Calculated properties

Formula & Case & Functional & Remark & Result \\
\hline
a-InGaZnO$_{4}$ (low density, 4.75 g/cc) & In atom (neighbours O at 1.97, 2.03, 2.08 and 2.22 Å; nearest metal Zn at 2.90 Å; 2.39 Å from the defect) at an O vacancy holding two H (charge +1; as two H on metals; the missing O was bonded to 2 In and 1 Ga; nearest metals Ga at 1.7 Å, In at 2.0 Å, In at 2.4 Å, Ga at 3.3 Å and Zn at 3.9 Å) & r²SCAN & a learned potential made the glass; the structure isn't a minimum in HSE06; this form is never the stable one in HSE06 & local s spin magnetization inside the PAW sphere -0.002 electrons; p component of the local spin magnetization in the PAW sphere -0.003 electrons; d-orbital spin population in the atom's PAW sphere 0.000 electrons \\
a-SiO$_{2}$ (4.1 OH/nm²) & MoOCl4 adsorbed on a full inhibitor layer of (dimethylamino)trimethylsilane (bound by SiMe3(NMe2) + H* → SiC3H9* + C2H7N; 2.8 per nm²), less one molecule per cell,, lateral cell area: 1.45 nm² & r2SCAN+rVV10 & one patch of a glass that a learned potential made; the slab has a lower form & d(Cl_mol···H_inh), shortest 2.75 Å; vertical distance of the precursor's Mo above the undisturbed layer's highest heavy atom 0.5 Å; net Bader charge of the adsorbed molecule -0.01 e \\
baddeleyite-type HfO$_{2}$ & interstitial W atom, charge +2, atom: W with 7 O at 2.05 to 2.32 Å and 3 Hf at 2.55 to 2.83 Å, part of the defect & PBEsol ΔSCF on r2SCAN geometries & such values missed their lab check, which had only other elements & W 4f core-level shift with respect to W_Hf in the +2 charge state -3.73 eV \\